Crystal, Symmetry, System, Theory, Remark, Result
Si2H7NS, Cc, -, GW (G0W0 from HSE06), -, calculated band gap 5.27 eV
GeO4Pb2, I4/mmm, -, r²SCAN, -, volume 13.6 Å³ per atom
C4H16B5NO11, P1, -, r2SCAN+D3(BJ), doubtful: the cell isn't fully relaxed, hole mass (harmonic mean over directions) 8.123 m_e
BiPtSe, Pmn21, +0.75% shear strain between [001] and [100], PBEsol, -, density of states within about 0.2 eV of the Fermi level 0.534 states/eV per atom; energy relative to the unstrained cell 0.103 meV/atom; shear stress 0.179 GPa
FeH6Yb2, Fm-3m, -, PBEsol, -, lowest optical phonon at the zone centre (negative if imaginary) 107.8 cm⁻¹; mean electronic relative permittivity 5.088; onset of strong absorption (10 per μm) 3.515 eV; reflectance at 589 nm 18.86 %; refractive index at 589 nm 2.523; extinction coefficient at 589 nm 0.165
N5Nb2Ta2Ti, P-6m2, -, PET-OMat-S (machine-learned potential), -, lowest optical phonon at the zone centre (negative if imaginary) 78.99 cm⁻¹
Ag3PSe4, P-43m, -, MACE-MPA-0 (machine-learned potential), -, shear modulus (Hill average) 10.25 GPa; Young's modulus (Hill average) 28.43 GPa; elastic constant C11 52.02 GPa; elastic constant C12 37.04 GPa; elastic constant C44 12.65 GPa; Poisson's ratio (Hill average) 0.387
BiNbO6Sr2, C2/m, -, MACE-MPA-0 (machine-learned potential), -, volume 15.4 Å³ per atom